Simulation summary

Compound & Symmetry & Case & Theory & Remark & E$_{form}$ [eV] \\
\hline
CaCoOS & Cmc2$_1$ & neutral interstitial cobalt ($\mathrm{Co_{i}}$), 32-atom supercell, referenced to the pure elements & BEEF-vdW & doubtful: it includes the strain energy of another functional's geometry & 2.3 \\
Y$_3$AgIn$_5$ & P31m & neutral interstitial indium ($\mathrm{In_{i}}$), 27-atom supercell, referenced to the pure elements & DFT (r2SCAN) & - & 2.6 \\
LaYFe$_2$CGe$_2$ & Cm & neutral carbon vacancy ($\mathrm{V_{C}}$), 28-atom supercell, referenced to the pure elements & MACE-MPA-0 (machine-learned potential) & - & 1.7 \\
Cd$_5$HgSe$_3$Te$_3$ & P3m1 & neutral tellurium vacancy ($\mathrm{V_{Te}}$) (site 3 of 3), 36-atom supercell, referenced to the pure elements & WC & doubtful: it includes the strain energy of another functional's geometry & 2.9 \\
Ca$_2$GeS$_4$ & P2$_1$ & neutral sulfur vacancy ($\mathrm{V_{S}}$) (site 1 of 4), 28-atom supercell, referenced to the pure elements & rMS-RPBEl & doubtful: it includes the strain energy of another functional's geometry & 1.6 \\
Rb$_2$Si$_2$Se$_5$ & C2/c & neutral selenium vacancy ($\mathrm{V_{Se}}$) (site 3 of 6), 36-atom supercell, referenced to the pure elements & DFT (r2SCAN) & - & 1.6 \\
ordered InP$_{0.5}$Sb$_{0.5}$ & Ima2 & neutral antimony vacancy ($\mathrm{V_{Sb}}$) (site 2 of 2), 32-atom supercell, referenced to the pure elements & PET-MAD-S 1.6 (machine-learned potential) & - & 1.9 \\
cubic Sr2TiAlO6 & No. 225 & neutral V_O, 40-atom supercell, elemental reference states & MS1 & doubtful: it includes the strain energy of another functional's geometry & 0.2 \\
Li$_2$SrSe$_2$ & P$\bar{3}$m1 & neutral strontium vacancy ($\mathrm{V_{Sr}}$), 30-atom supercell, referenced to the pure elements & PET-OMat-S (machine-learned potential) & - & 6.2 \\
Zr$_3$W$_3$N$_4$ & C2 & neutral tungsten vacancy ($\mathrm{V_{W}}$) (site 1 of 2), 30-atom supercell, referenced to the pure elements & PET-OMAD-S (machine-learned potential) & - & 1.0 \\
Ti$_3$ZnN & P6$_3$/mmc & neutral nitrogen antisite on the zinc site ($\mathrm{N_{Zn}}$), 30-atom supercell, referenced to the pure elements & optPBE-vdW & doubtful: it includes the strain energy of another functional's geometry & 0.4 \\
Hf$_8$C$_2$N$_3$ & C2/m & neutral hafnium vacancy ($\mathrm{V_{Hf}}$) (next to 2 C and 2 N), 26-atom supercell, referenced to the pure elements & DFT (LDA) & doubtful: it includes the strain energy of another functional's geometry & 5.3 \\
ZrBr$_2$Cl & Amm2 & neutral bromine vacancy ($\mathrm{V_{Br}}$) (site 2 of 3), 32-atom supercell, referenced to the pure elements & HSE06+D3(BJ) & doubtful: it includes the strain energy of another functional's geometry & 4.4 \\
Y$_3$ScO$_6$ & Cmc2$_1$ & neutral yttrium antisite on the scandium site ($\mathrm{Y_{Sc}}$), 40-atom supercell, referenced to the pure elements & hybrid DFT (HSE06) & - & 0.5 \\
InGa2Al4P7 & Imm2 & neutral Ga vacancy (site 1 of 2), 28-atom cell, from the pure elements & r2SCAN+rVV10 & - & 3.6 \\
ZrCl$_2$I$_2$ & P2/c & neutral iodine vacancy ($\mathrm{V_{I}}$), 30-atom supercell, referenced to the pure elements & rVV10 & - & 2.6 \\
Ta2Te3 & - & neutral Ta vacancy (11-fold site) in a sheet, 30-atom cell, Ta-rich & DFT (LDA) & doubtful: it includes the strain energy of another functional's geometry & 1.2 \\
ordered In$_{0.6}$Ga$_{0.4}$N & R3m & neutral gallium antisite on the indium site ($\mathrm{Ga_{In}}$) (site 2 of 3), 30-atom supercell, referenced to the pure elements & DFT (r2SCAN) & - & -1.2 \\
Ta$_2$RuPt & I4/mmm & neutral tantalum vacancy ($\mathrm{V_{Ta}}$), 32-atom supercell, referenced to the pure elements & r2SCAN+SOC & doubtful: it includes the strain energy of another functional's geometry & 2.4 \\
HfRh$_2$Ga & P4/mmm & neutral nitrogen at an interstitial site ($\mathrm{N_{i}}$), 32-atom supercell, referenced to the pure elements & DFT (r2SCAN) & - & 0.4 \\
BaAgBi & P-6m2 & neutral Kr interstitial, 24-atom cell, from the pure elements & DFT-PBEsol & - & 2.2 \\
Pb$_7$Se$_5$Te$_2$ & C2/m & neutral tellurium vacancy ($\mathrm{V_{Te}}$), 42-atom supercell, referenced to the pure elements & MACE-MPA-0 (machine-learned potential) & - & 1.4 \\
ordered Sn$_{0.1}$Si$_{0.4}$Ge$_{0.5}$ & R3m & neutral lithium at an interstitial site ($\mathrm{Li_{i}}$), 30-atom supercell, referenced to the pure elements & vdW-DF3-opt2 & doubtful: it includes the strain energy of another functional's geometry & 0.1 \\
Y3Si2 & P4/mbm & neutral He interstitial, 30-atom cell, Y-rich & DFT (LDA) & doubtful: it includes the strain energy of another functional's geometry & 1.4 \\
NbMo$_3$C$_2$N$_2$ & P$\bar{6}$m2 & neutral nitrogen vacancy ($\mathrm{V_{N}}$), 32-atom supercell, referenced to the pure elements & DFT (LDA) & doubtful: it includes the strain energy of another functional's geometry & 3.8 \\
Sc$_2$Ag$_3$ & I4/mmm & neutral scandium vacancy ($\mathrm{V_{Sc}}$), Sc-rich environment, 25 atoms per supercell & PET-OMAD-S (machine-learned potential) & - & 2.2 \\
BaPdTe & P$\bar{6}$m2 & neutral tellurium vacancy ($\mathrm{V_{Te}}$) (site 2 of 2), 36-atom supercell, referenced to the pure elements & DFT (r2SCAN) & - & 4.3 \\
RbNaCuAs & P2$_1$/m & neutral copper antisite on the arsenic site ($\mathrm{Cu_{As}}$), 32-atom supercell, referenced to the pure elements & N12 & - & 3.3 \\
TiPdGe & F-43m & neutral Pd vacancy, 48-atom cell, from the pure elements & DFT (r2SCAN) & - & 2.2 \\
InGa$_2$Al$_2$P$_5$ & Cm & neutral phosphorus vacancy ($\mathrm{V_{P}}$) (next to 1 Al, 1 Ga and 2 In), 30-atom supercell, referenced to the pure elements & MACE-MPA-0 (machine-learned potential) & - & 2.0 \\
B$_4$P$_3$As & P3m1 & neutral boron vacancy ($\mathrm{V_{B}}$) (site 3 of 4), 32-atom supercell, referenced to the pure elements & rSCAN & doubtful: it includes the strain energy of another functional's geometry & 2.4 \\
SnSi7Ge8 & Amm2 & neutral Si vacancy (site 4 of 4), 32-atom cell, from the pure elements & DFT-PBEsol & - & 2.1 \\